[DFT-PBEsol] As5 La8 S3 (R-3m): E_form = -1.83 eV atom⁻¹